At the r2SCAN meta-GGA level, CuAg2Au3 [P4/mmm] shows a density of 14.67 g/cm³, an energy above competing phases of -1 meV/atom, a cohesive energy of 3.37 eV/atom and a states at Fermi level of 0.27 per eV per atom. According to r2SCAN meta-GGA, Be3As2 [P-1] has a density of 3.95 g/cm³, an energy above competing phases of 35 meV/atom and a cohesive energy of 3.58 eV/atom. According to r2SCAN meta-GGA, BaLa2S4 [I-42d] has a density of 5.01 g/cm³, an energy above competing phases of 22 meV/atom and a cohesive energy of 5.58 eV/atom. Experimentally, BaLa2S4 (Th3P4 type, I-43d) has a density of 5.09 g/cm³ (X-ray density). According to r2SCAN meta-GGA, KTi6Bi2 [P4/mmm] has a density of 5.78 g/cm³, an energy above competing phases of 115 meV/atom, a cohesive energy of 3.82 eV/atom and a states at Fermi level of 0.80 per eV per atom.